{"compound": "SrCd2As2(0001) slab", "space_group": "P-3m1, #164", "system": "7.3 Å thick film", "method": "DFT (PBEsol)", "valence band maximum below the vacuum level [eV]": 4.25}
{"compound": "ordered W0.5Mo0.5O3", "space_group": "Pmn2_1, #31", "system": "2D form, 2-layer slab", "method": "r2SCAN+rVV10", "valence band maximum below the vacuum level [eV]": 9.20}